DFT results

formula, symmetry, method, resistivity at 300 K of a square wire 8 nm wide [μΩ cm]
tetragonal W3Si4, #139, DFT-PBEsol, 38.8
Pd5Cd2In, I4/mmm, DFT-PBEsol, 19.2
tetragonal Zr2SbO2, #139, DFT-PBEsol, 46.1
trigonal Ti3MoAl2, #164, DFT-PBEsol, 108.6
rhombohedral Ba3Pt7B2, #166, DFT-PBEsol, 30.1
Ti2PbSi3, Pmmn, DFT-PBEsol, 57.2
monoclinic Zr5N6, #12, DFT-PBEsol, 47.3
C15 KBi2, -, DFT-PBEsol, 46.5
orthorhombic Zr4C3O, #65, DFT-PBEsol, 23.6
tetragonal TbZrPt6, #123, DFT-PBEsol, 24.0
orthorhombic Sc5Pd4Si6, #71, DFT-PBEsol, 46.2
orthorhombic Nb6GaC4, #63, DFT-PBEsol, 54.6